Calculations on the reaction Hf(NMe2)4 → HfC8H24N4(H)* (in which the surface's O-H bond parts, with what it took from the surface in brackets; Hf(NMe2)4 = tetrakis(dimethylamido)hafnium) at a full inhibitor layer of benzoic acid (bound by PhCOOH + OH* → C7H5O2* + H2O; 5.0 per nm²) on amorphous HfO₂ surface with an OH density of 6.7 nm⁻² (1.19 nm² cell, gas at 10 Pa) with transition-state theory on HSE06-D3(BJ)//r2SCAN+rVV10 (remark: not checked against measurements; a surface atom is drawn up, over an unknown barrier; from a constrained structure, not a true saddle; one patch of a glass that a learned potential made; with estimated vibrations) yield an Arrhenius activation energy of the reaction from the adsorbed state at 250 °C of 4.13 eV, a log10 of the surface reaction rate constant relative to the adsorbed state, k in s⁻¹, T = 250 °C of -29.9 and a log10 γ (γ = reaction probability per collision) at 250 °C of -42.4.